Simulation summary

| Compound | Space group | Method | Theoretical lowest direct bandgap [eV] | Theoretical E_g (with SOC) [eV] |
|---|---|---|---|---|
| BiWSbO6 | C2 | hybrid DFT (HSE06) | 3.37 | 2.95 |